DFT results

| Compound | Space group | Case | Method | Remark | Result |
|---|---|---|---|---|---|
| CaIrFeGe₂ | I4̄m2 | Cu substituting for Fe, 1 in every 5 substituted | PET-OMat-S (machine-learned potential) | - | substitution energy 0.07 eV |
| SrMgPt2Sn | I-4m2 | neutral Pt vacancy, 25-atom cell, from the pure elements | r2SCAN | - | defect formation energy 2.17 eV |
| Hg3S2Se | Cc | - | r2SCAN | - | shortest distance between two atoms 2.559 Å |
| Pt4Sn | Imma | (001) surface, 7.3 Å film | PBEsol | - | density of states within about 0.2 eV of the Fermi level 0.993 states/eV per atom |
| Ti₆AlGaC | F4̄3m | - | PBEsol | - | net moment 0.21 μB/atom |
| V₄MoIr₅ | P4/mmm | (110) surface, 5.8 Å thick film | LDA | doubtful: it includes the strain energy of another functional's geometry | surface energy 3.87 J/m2 |
| CdBe₂S₃ | Cc | - | HSE06 | - | mean distance from S to its 2 nearest neighbours 2.123 Å |
| Pt2PdB | Cmcm | (100) surface, 6.7 Å film | r2SCAN+SOC | doubtful | density of states within about 0.2 eV of the Fermi level 0.409 states/eV per atom |